Calculated properties

| crystal | space group | system | functional | remark | result |
|---|---|---|---|---|---|
| ordered Ba0.5Ca0.5O2 | C2/m, no. 12 | - | HSE06 | - | calculated energy gap 4.44 eV |
| Ti3AsN | Cmcm | neutral N vacancy, N-rich | r²SCAN | - | ΔE_f 3.98 eV |
| CoScSi | Pnma, no. 62 | - | PBEsol | - | density 5.16 g/cm3; formation energy with respect to competing phases -67 meV atom⁻¹; density of states at the Fermi energy 0.50 per eV per atom |
| InGd2Ge2(100) | P4/mbm, no. 127 | - | r²SCAN | - | E_ads(H) from r2SCAN -0.45 eV; E_ads(N) from r2SCAN -0.83 eV; r²SCAN adsorption energy difference ΔE_H* − ΔE_N* 0.375 eV |
| MoScO4 | Pbcn, no. 60 | - | r²SCAN | - | density 4.94 g/cm3; formation energy with respect to competing phases 49 meV atom⁻¹; crystal binding energy relative to isolated atoms 6.30 eV/atom |
| CaNaBr3(10-10) | R-3, no. 148 | atoms: as cut | band alignment in G0W0 (on r2SCAN's bands) | - | G0W0 ionization potential 7.75 eV; EA (G0W0) 0.31 eV |
| Co3Fe13 | Pm-3m, no. 221 | - | r²SCAN | - | V/N 11.5 A^3/atom |
| Ga15IrSi8Te8 | C2, no. 5 | - | r2SCAN+rVV10 | - | formation energy per atom -0.14 eV/atom |
| Bi2Au2K | I4/mmm, no. 139 | non-spin-polarized | r²SCAN | - | formation energy per atom -0.18 eV/atom |
| ordered Ga0.5Al0.5N | Pna21, no. 33 | - | r²SCAN | - | density 4.76 g/cm3; formation energy with respect to competing phases 2 meV atom⁻¹; crystal binding energy relative to isolated atoms 5.14 eV/atom |
| Ge2TcSi21O48(011) | P1, no. 1 | - | r²SCAN | - | surface energy 1.42 J/m² |
| orthorhombic copper germanium selenide | - | - | r²SCAN | 44% if the elements aren't told apart | dominant facet family's share of the equilibrium crystal shape (ECS) area 34 % |
| BaAs2O6 | C2/c, no. 15 | hydrogen in an interstitial position (H_i) | the study of a defect (r2SCAN, against HSE06's band edges) | - | E_f(defect) at E_F = (E_V + E_C)/2 for the most favorable chemical potentials 0.32 eV |
| Fe4HoP2 | P42/mnm, no. 136 | - | r²SCAN | - | bulk modulus B_0 146 GPa |
| zinc-blende GeSi | F-43m | - | r2SCAN+rVV10 | - | formation energy per atom 0.01 eV/atom |
| Zr2RbSb3O12 | R-3c, no. 167 | - | DD-RSH-CAM with spin-orbit coupling | - | calculated energy gap 7.29 eV |